In₃GaN₂As₂ [No. 8]
functional: GGA-PBEsol
lowest Γ-point phonon frequency excluding acoustic modes (imaginary reported as negative): 42.89 cm-1

IrPt [No. 129], on the lattice of FePt
functional: PET-OMat-S (machine-learned potential)
lowest Γ-point phonon frequency excluding acoustic modes (imaginary reported as negative): 114.7 cm-1

HfCoZn [Cmcm]
functional: HSE
lowest Γ-point phonon frequency excluding acoustic modes (imaginary reported as negative): 117.5 cm-1

PdNi₈ [No. 139]
functional: GGA-PBEsol
lowest Γ-point phonon frequency excluding acoustic modes (imaginary reported as negative): 157.7 cm-1

TiSn₃Se₈ [No. 10], +1.2% uniaxial strain along [100]
functional: r2SCAN+D3(BJ)
lowest Γ-point phonon frequency excluding acoustic modes (imaginary reported as negative): -86.38 cm-1

Ta₅Hg [No. 123], on the lattice of Zr5Hg
functional: GGA-PBEsol
lowest Γ-point phonon frequency excluding acoustic modes (imaginary reported as negative): -30.25 cm-1

Ti₄Cr [No. 87]
functional: r²SCAN
lowest Γ-point phonon frequency excluding acoustic modes (imaginary reported as negative): 60.35 cm-1

MgIr₂Ga [No. 123], -0.75% biaxial strain in the (100) plane
functional: PET-OMAD-S (machine-learned potential)
lowest Γ-point phonon frequency excluding acoustic modes (imaginary reported as negative): 81.66 cm-1

SrLa₂SnO₆ [No. 146], at 4 GPa
functional: r²SCAN
lowest Γ-point phonon frequency excluding acoustic modes (imaginary reported as negative): 97.39 cm-1
⟨ε∞⟩: 4.067
orientationally averaged refractive index in the long-wavelength limit: 2.017
extraordinary minus ordinary refractive index: -0.077

CoNiO3 [R-3]
functional: r²SCAN
lowest Γ-point phonon frequency excluding acoustic modes (imaginary reported as negative): 223.4 cm-1

SiSe2 [Ibam], at 4 GPa
functional: HSE06+D3
lowest Γ-point phonon frequency excluding acoustic modes (imaginary reported as negative): 78.39 cm-1

MgZnO₂ [No. 187], at 3 GPa
functional: GGA-PBEsol
lowest Γ-point phonon frequency excluding acoustic modes (imaginary reported as negative): 198.8 cm-1
average lattice thermal conductivity at room temperature: 31.53 W/(m·K)
phonon thermal conductivity κph in the plane normal to c at room temperature: 25.25 W/(m·K)
phonon thermal conductivity along the c-axis at room temperature: 44.09 W/(m·K)
orientation-averaged phonon thermal conductivity at room temperature for isotopically pure material: 32.98 W/(m·K)

ZnZrO₃ (zinc zirconate) [No. 62]
functional: GGA-PBEsol
lowest Γ-point phonon frequency excluding acoustic modes (imaginary reported as negative): -52.01 cm-1
⟨ε∞⟩: 5.354
orientationally averaged refractive index in the long-wavelength limit: 2.314

YAgTe2 [P2/m]
functional: r²SCAN
lowest Γ-point phonon frequency excluding acoustic modes (imaginary reported as negative): 35.88 cm-1
⟨ε∞⟩: 8.683
orientationally averaged refractive index in the long-wavelength limit: 2.947

Ru₂Si [No. 225]
functional: LDA
lowest Γ-point phonon frequency excluding acoustic modes (imaginary reported as negative): 194.7 cm-1

HfSnO₄ [No. 65], at 3 GPa
functional: r²SCAN
lowest Γ-point phonon frequency excluding acoustic modes (imaginary reported as negative): 117.9 cm-1
average lattice thermal conductivity at room temperature: 35.90 W/(m·K)
orientation-averaged phonon thermal conductivity at room temperature for isotopically pure material: 36.63 W/(m·K)